Calculated properties

[an optimally tuned hybrid (PBE-based, with a spin-orbit correction)] orthorhombic SnO2 (space group Imm2): calculated Eg,dir − Eg,fund (OT hybrid functional) = 0.00 eV
[an optimally tuned hybrid (PBE-based)] tetragonal KBH4: calculated Eg,dir − Eg,fund (OT hybrid functional) = 0.01 eV, tuned short-range Hartree–Fock exchange fraction = 52.6 %, spread of the Wannier function used for tuning = 1.89 Å²
[an optimally tuned hybrid (PBE-based, with a spin-orbit correction)] monoclinic CdS2O7 (space group P21/c): calculated Eg,dir − Eg,fund (OT hybrid functional) = 0.00 eV
[an optimally tuned hybrid (PBE-based, with a spin-orbit correction)] orthorhombic SrSnO3 (space group Pnma): calculated Eg,dir − Eg,fund (OT hybrid functional) = 0.04 eV
[an optimally tuned hybrid (PBE-based, with a spin-orbit correction)] monoclinic LuNbO4 (space group P2/c): calculated Eg,dir − Eg,fund (OT hybrid functional) = 0.25 eV
[an optimally tuned hybrid (PBE-based, with a spin-orbit correction)] t-ZrO2: calculated Eg,dir − Eg,fund (OT hybrid functional) = 0.08 eV
[an optimally tuned hybrid (PBE-based)] cristobalite-type BPO4: calculated Eg,dir − Eg,fund (OT hybrid functional) = 0.26 eV, tuned short-range Hartree–Fock exchange fraction = 37.7 %, spread of the Wannier function used for tuning = 1.31 Å²
[an optimally tuned hybrid (PBE-based, with a spin-orbit correction)] monoclinic Pb2SnF6 (space group Cm): calculated Eg,dir − Eg,fund (OT hybrid functional) = 0.09 eV
[an optimally tuned hybrid (PBE-based, with a spin-orbit correction)] tetragonal KLi2NbO4 (space group I-42m): calculated Eg,dir − Eg,fund (OT hybrid functional) = 0.47 eV
[an optimally tuned hybrid (PBE-based, with a spin-orbit correction)] Cs2AgInCl6 double perovskite (space group Fm-3m): calculated Eg,dir − Eg,fund (OT hybrid functional) = 0.00 eV
[an optimally tuned hybrid (PBE-based)] orthorhombic BeCO3 (space group Ama2): calculated Eg,dir − Eg,fund (OT hybrid functional) = 0.30 eV, tuned short-range Hartree–Fock exchange fraction = 37.6 %, spread of the Wannier function used for tuning = 0.85 Å²
[an optimally tuned hybrid (PBE-based, with a spin-orbit correction)] perovskite CsCaCl3: calculated Eg,dir − Eg,fund (OT hybrid functional) = 0.18 eV
[an optimally tuned hybrid (PBE-based, with a spin-orbit correction)] cubic KOsO4Cl (space group F-43m): calculated Eg,dir − Eg,fund (OT hybrid functional) = 0.01 eV
[an optimally tuned hybrid (PBE-based)] Li3VS4 (space group P-43m): calculated Eg,dir − Eg,fund (OT hybrid functional) = 0.30 eV, tuned short-range Hartree–Fock exchange fraction = 27.2 %, spread of the Wannier function used for tuning = 2.02 Å²
[an optimally tuned hybrid (PBE-based, with a spin-orbit correction)] orthorhombic CdSO4 (space group Cmcm): calculated Eg,dir − Eg,fund (OT hybrid functional) = 0.42 eV
[an optimally tuned hybrid (PBE-based, with a spin-orbit correction)] orthorhombic La2S3 (space group Pnma): calculated Eg,dir − Eg,fund (OT hybrid functional) = 0.00 eV